ZrTaFe2 (space group P4/mmm)
functional: HSE06
net moment: 0.78 μB per atom

VNiIrPt (space group Pmmm)
functional: PBEsol
net moment: 0.07 μB per atom

FeGe2 (space group I4/mcm), +1.6% biaxial strain in the (110) plane
functional: HSEsol
net moment: 0.70 μB per atom

VFeRhPt (space group Pmmm), uniaxial [001] strain of -0.5%
functional: optB88-vdW
remark: doubtful
net moment: 0.43 μB per atom

SrRuO3 (space group I4/mcm), uniaxial [001] strain of +2%
functional: r²SCAN
net moment: 0.40 μB per atom
experimental value: unstrained SrRuO3 (orthorhombic): saturation moment per atom = 0.28 μB (low temperature)

VS2 (space group R-3m), on the lattice of NbS2
functional: optB86b-vdW
net moment: 0.29 μB per atom

LaBiFeAlO6 (space group R3)
functional: WC
remark: not the ground state
net moment: 0.50 μB per atom

Cs2NiF5 (space group P4/mmm)
functional: sX-LDA
net moment: 0.00 μB per atom

WV4C5 (space group P-6m2), on the lattice of WMo4C5
functional: AM05
net moment: 0.00 μB per atom

Ba2SrRuO6 (space group I4/m), -1.5% biaxial strain parallel to (001)
functional: vdW-DF2
remark: not the ground state
net moment: 0.20 μB per atom

YCo3B2 (space group P6/mmm), on the lattice of ScCo3B2
functional: r²SCAN
remark: doubtful
net moment: 0.15 μB per atom

VTe2 (space group P-6m2)
functional: LDA
net moment: 0.30 μB per atom

HfWCu4 (space group F-43m)
functional: LDA
net moment: 0.00 μB per atom

L12 Pt3Ni, +2.25% shear deformation between [110] and [001]
functional: optB88-vdW
net moment: 0.31 μB per atom

CoMo (space group Pm-3m)
functional: PBEsol
remark: not the ground state
net moment: 0.93 μB per atom

Fe2InB2 (space group Cmmm)
functional: LAK
net moment: 0.00 μB per atom

MoCo3 (space group Pm-3m)
functional: WC
net moment: 0.09 μB per atom

TbCuP2 (space group I-4m2)
functional: HSE06
net moment: 1.51 μB per atom

MgLa2VO6 (space group R-3)
functional: PBEsol+SOC
net moment: 0.10 μB per atom

MgMnNi4Au2N2 (space group I4/mmm), -3% biaxial strain in the (100) plane
functional: PBEsol
remark: not the ground state
net moment: 0.35 μB per atom

Mo2SnS6 (space group P-3m1), keeping the Hf2SnS6 lattice
functional: rVV10
net moment: 0.44 μB per atom

MnCrB2 (space group Amm2)
functional: HSE06
net moment: 0.82 μB per atom

BaRuAsO6 (space group P312)
functional: r²SCAN
remark: not the ground state
net moment: 0.33 μB per atom

antiperovskite Mn3PtN
functional: HSE06
remark: not the ground state
net moment: 2.41 μB per atom